## MgPdNiO4 (Imma), Ir substituting for Pd, 1 in 4
r²SCAN+rVV10 results
electronic density of states near the Fermi level (within about 0.4 eV): 0.206 states/eV per atom
spin polarization ratio near the Fermi energy: 47.48 %
total spin magnetic moment of the cell: 6.88 μB
maximum site-projected spin moment: 1.606 μB

## Al2Pd (Fm-3m), iron incorporated on the aluminum sublattice, site fraction 1/16
LDA results
electronic density of states near the Fermi level (within about 0.4 eV): 0.479 states/eV per atom
spin polarization ratio near the Fermi energy: -18.58 %
total spin magnetic moment of the cell: 2.192 μB
maximum site-projected spin moment: 2.505 μB

## Al12Mo2NbTi (I4/mmm), neutral nitrogen interstitial defect, 32-site supercell
PBEsol results
electronic density of states near the Fermi level (within about 0.4 eV): 0.338 states/eV per atom

## MgO4Ru (Pnc2), neutral magnesium vacancy, pure-element reservoirs, 24-atom supercell
PET-OMat-S (machine-learned potential) results
defect formation energy: 6.09 eV

## HfLa2Pt2Zr(001) surface (Ibam), film thickness 7.0 Å
HSE06 results
computed Eg: 0.00 eV

## FN5Y6, (010) film, approx. thickness: 10 Å, orientation: {110} (parent cubic basis)
LDA results
electron work function: 3.17 eV

## Ba2Ga6IrRu (Fm-3m), nickel incorporated on the ruthenium sublattice, site fraction 1/4
PBEsol results
electronic density of states near the Fermi level (within about 0.4 eV): 0.363 states/eV per atom

## rhombohedral Bi (R-3m), Rh substituting for Bi, 1 in 32
r2SCAN results
cell parameter a: 4.480 Å
unit cell dimension c: 12.21 Å
mean distance between the dopant and its 6 nearest neighbours: 2.885 Å
change in cell volume per atom: -3.844 %

## LaRuSn (C2/m)
HSE06 results
remark: doubtful: it includes the strain energy of another functional's geometry
formation energy: -0.68 eV per atom

## Au3Rh4Y6Zn3 (Amm2)
PBEsol results
atomic volume: 19.9 Å³ per atom

## BrCl3W (Immm)
r²SCAN+D3(BJ) results
cell parameter a: 6.606 Å
b-axis length: 8.002 Å
unit cell dimension c: 9.234 Å

## ordered ZnS0.25Se0.75 (Cm)
HSE06 results
computed Eg: 2.56 eV